Calculated properties

[EAM (force field)] W3Mo4 [C2/m]: mean atomic volume = 16 Å³/atom
[r2SCAN+rVV10] V3W6Cr2 [C2/m], (110) surface plane, thickness t = 4.2 Å (remark: doubtful: it includes the strain energy of another functional's geometry): surface energy σ = 3.7 J m-2
[HSE06+D3(BJ)] Ga4S3Te3 [Cm], sheet, 2 layers: theoretical band gap = 0.0 eV
[DFT-PBEsol] WRu3Si2 [P4/mmm], neutral W vacancy defect, relative to the pure elements, supercell of 24 atoms (remark: doubtful): defect formation energy = 3.1 eV
[DFT-PBEsol] IrCoGe2 [Fm-3m] (remark: doubtful: the average over energy may be far from the value at the Fermi level itself, and can even change the other way): density of electronic states g(E) within roughly 0.4 eV on either side of the Fermi level = 0.649 states/eV per atom, electron spin polarization in an energy window around EF = -28.60 %
[SevenNet-0 (machine-learned potential)] LuScB2O6 [R-3], neutral Lu vacancy defect, relative to the pure elements, supercell of 40 atoms: defect formation energy = 14.0 eV
[DFT-PBEsol] RhAlCl6, Pt-for-Rh substitution in a sheet, on 1 of 4 sublattice sites: E_vac − E_CBM = 5.3 eV
[r2SCAN+rVV10] PbSnSSe [Pm], atomically thin sheet, layer count 2 (remark: doubtful: the gap is so narrow that the bands may be crossed or inverted): theoretical Eg (direct) = 0.422 eV
[DFT-PBEsol] BaPd2Ga [P63/mmc], (10-10) surface, 3.8 Å film: surface energy σ = 1.2 J m-2
[SevenNet-0 (machine-learned potential)] BaMgY2O5 [Immm], (100) surface, 7.5 Å film: surface energy σ = 1.1 J m-2
[BEEF-vdW] Ca3RhGa3Ge2 [P-62m], (10-10) surface plane, thickness t = 17.8 Å (remark: doubtful: it includes the strain energy of another functional's geometry): surface energy σ = 0.9 J m-2
[WC] MgCdSe2 [P-4m2]: theoretical width of the largest electronic gap close to EF = 1.499 eV, theoretical ε(lowest unoccupied) − ε(highest occupied) = 1.499 eV